According to HSE06+D3, SiSSe (space group P21/c, monoclinic) (-2% uniaxial strain parallel to [001]) has an absorption edge at α = 10 μm⁻¹ of 4.434 eV, a 589 nm reflectivity of 14.88 %, a real part of the complex refractive index at 589 nm of 2.256, an imaginary refractive index (589 nm) of 0.000, a real part of the complex refractive index at 193 nm of 2.933 and an imaginary refractive index (193 nm) of 1.113.
According to evGW0@r2SCAN, In3Ga4AlAs8 (space group Pm) has an absorption edge at α = 10 μm⁻¹ of 2.591 eV, a 589 nm reflectivity of 31.58 %, a real part of the complex refractive index at 589 nm of 3.554, an imaginary refractive index (589 nm) of 0.198, a real part of the complex refractive index at 193 nm of 1.736 and an imaginary refractive index (193 nm) of 2.908.
At the DD-PBE0 level, chalcopyrite CuAlS2 (space group I-42d) (+2% biaxial strain in the (110) plane) shows an absorption edge at α = 10 μm⁻¹ of 3.925 eV, a 589 nm reflectivity of 18.28 %, a real part of the complex refractive index at 589 nm of 2.494, an imaginary refractive index (589 nm) of 0.000, a real part of the complex refractive index at 193 nm of 2.400 and an imaginary refractive index (193 nm) of 0.880. Measurements on unstrained CuAlS2 (chalcopyrite, I-42d) find a refractive index of 2.4.
According to TASK, LiTiPtGa (space group F-43m, cubic) has an absorption edge at α = 10 μm⁻¹ of 1.948 eV, a 589 nm reflectivity of 57.63 %, a real part of the complex refractive index at 589 nm of 6.841, an imaginary refractive index (589 nm) of 1.761, a real part of the complex refractive index at 193 nm of 2.127 and an imaginary refractive index (193 nm) of 2.546.
According to r2SCAN0, KCuC2 (space group P4/mmm, tetragonal) has an absorption edge at α = 10 μm⁻¹ of 4.073 eV, a 589 nm reflectivity of 9.337 %, a real part of the complex refractive index at 589 nm of 1.880, an imaginary refractive index (589 nm) of 0.000, a real part of the complex refractive index at 193 nm of 1.395 and an imaginary refractive index (193 nm) of 1.055.
According to DFT-PBEsol, NaCaAs (space group F-43m) (on the lattice of NaCaP) has an absorption edge at α = 10 μm⁻¹ of 2.085 eV, a 589 nm reflectivity of 31.69 %, a real part of the complex refractive index at 589 nm of 3.496, an imaginary refractive index (589 nm) of 0.507, a real part of the complex refractive index at 193 nm of 0.942 and an imaginary refractive index (193 nm) of 1.541.
According to DFT (r2SCAN), Pb2H3Cl (space group P-3m1, trigonal) has an absorption edge at α = 10 μm⁻¹ of 2.199 eV, a 589 nm reflectivity of 36.80 %, a real part of the complex refractive index at 589 nm of 4.079, an imaginary refractive index (589 nm) of 0.132, a real part of the complex refractive index at 193 nm of 1.216 and an imaginary refractive index (193 nm) of 2.212.
At the mBJ level, CsSrBi (space group P4/nmm, tetragonal) (P = 3 GPa) shows an absorption edge at α = 10 μm⁻¹ of 2.487 eV, a 589 nm reflectivity of 26.79 %, a real part of the complex refractive index at 589 nm of 3.145, an imaginary refractive index (589 nm) of 0.030, a real part of the complex refractive index at 193 nm of 0.880 and an imaginary refractive index (193 nm) of 1.304.